Simulation summary

| Crystal | Symmetry | Theory | Result |
|---|---|---|---|
| WMo2NiB3 | Cmcm | DFT-r2SCAN | dNN(B–B) 1.86 Å; nearest-neighbour Ni–B distance 2.08 Å; nearest-neighbour Mo–B distance 2.30 Å; nearest-neighbour W–B distance 2.35 Å |
| KNa2Ni2O4 | P21/c, No. 14 | DFT-HSE06 | largest absolute integrated magnetization in any Ni atomic sphere 0.77 μ_B; largest absolute integrated magnetization in any O atomic sphere 0.10 μ_B |